Simulation summary

r2SCAN predicts that Na$_{2}$BaTiO$_{4}$ in I$\bar{4}$2m, no. 121 has a principal EFG component V$_{zz}$ at the O site of 1.05 ×10²¹ V/m², an O-site field-gradient asymmetry parameter of 0.15, a magnitude of e²qQ/h at the O site of 0.651 MHz and a highest ν$_{NQR}$(O) of 0.194 MHz. r²SCAN+rVV10 predicts that KCdAs in P4/nmm, no. 129 has a density of states effective mass for electrons of 0.11 m_e, an effective conduction band density of states (300 K) of 9.2e+17 per cm³, an energy of the next conduction band above the lowest one of 0.26 eV, a valence-band hole effective mass of 0.51 m_e, a m$_{dh}$* of 2.9 m_e and an effective valence band density of states (300 K) of 1.2e+20 per cm³. r²SCAN+U gives PbCrO(BO$_{3}$) in Pnma, no. 62 an effective hole mass parallel to b of 1.9 m_e, an effective mass of holes in the c direction of 2.6 m_e and a m*$_{h}$,a of 12 m_e. r2SCAN gives Ta$_{2}$InC in P6$_{3}$/mmc, no. 194 an intraband plasma frequency of 4.51 eV, a root mean square (RMS) electron velocity on the Fermi surface of 5.51 ×10⁵ m/s, a ρ$_{0λ}$ product of 14.6 ×10⁻¹⁶ Ω m², a lowest Drude plasma frequency of 3.09 eV, a largest principal plasma frequency of 5.07 eV and a resistivity–mean free path product along the best axis of 11.9 ×10⁻¹⁶ Ω m². r2SCAN gives Ta$_{5}$Ru$_{3}$ in Cmmm, no. 65 (remark: metallic, and in good metals electrons carry most of the heat) a κ$_{e}$ at 300 K (Wiedemann–Franz, PBEsol) of 25 W/m·K, a B/G of 2.41, a longitudinal speed of sound of 5.06 km/s, a transverse acoustic velocity of 2.61 km/s, an average elastic wave velocity v$_{m}$ of 2.93 km/s, a Debye temp. of 345 K and a minimum lattice thermal conductivity κ$_{min}$ of 0.90 W/m·K. r²SCAN+rVV10 gives K2Y2PaSe6 in C2/m a nearest-neighbour bond length d(Pa–Se) of 2.87 angstrom, a nearest-neighbour bond length d(Y–Se) of 2.87 angstrom and a nearest-neighbour bond length d(K–Se) of 3.29 angstrom. r2SCAN predicts that BaMgZn$_{2}$ in Pnma, no. 62 has a nearest-neighbour spacing d(Zn–Zn) of 2.49 angstrom, a nearest-neighbour bond length d(Mg–Zn) of 2.85 angstrom and a nearest-neighbour bond length d(Ba–Zn) of 3.48 angstrom. r²SCAN+rVV10 predicts that KNaIrCl$_{6}$ in P$\bar{3}$1c, no. 163 has a VB1–VB2 splitting in the spin channel of the VBM of 0.00 eV. r2SCAN predicts that Pt$_{6}$Zn$_{2}$B in Fm$\bar{3}$m, no. 225 has an absorptive part of the interband relative permittivity at 0.5 eV of 29, an absorptive part of the interband relative permittivity at 0.75 eV of 28, an absorptive part of the interband relative permittivity at 1 eV of 23, an absorptive part of the interband relative permittivity at 1.25 eV of 39, an absorptive part of the interband relative permittivity at 1.5 eV of 52 and an absorptive part of the interband relative permittivity at 2 eV of 33. r²SCAN+rVV10 predicts that NaBiIn$_{2}$Br$_{6}$ in P2$_{1}$/c, no. 14 has a computed smallest valence-to-conduction band separation at the same k-point of 2.54 eV and a computed electronic band gap E$_{g}$ with SOC included of 1.78 eV. r2SCAN predicts that calcium indium sulfide (CaIn$_{2}$S$_{4}$) in Cccm, no. 66 has a bulk modulus K of 40 GPa. r2SCAN predicts that SrCa2Ge6 in P6/mmm has a principal EFG component V$_{zz}$ at the Sr site of 0.61 ×10²¹ V/m², a Sr-site field-gradient asymmetry parameter of 0.00, a magnitude of e²qQ/h at the Sr site of 4.48 MHz, a highest ν$_{NQR}$(Sr) of 0.746 MHz, a principal EFG component V$_{zz}$ at the Ca site of -0.26 ×10²¹ V/m² and a Ca-site field-gradient asymmetry parameter of 0.00.